Calculations on CH<sub>2</sub>OH* dissociation into CH<sub>2</sub>* and OH* on Mo(111) with optB88-vdW//rev-vdW-DF2 (remark: the same calculation in rev-vdW-DF2 missed its lab check) yield an E<sub>a</sub> from the adsorbed reactant of 0.35 eV.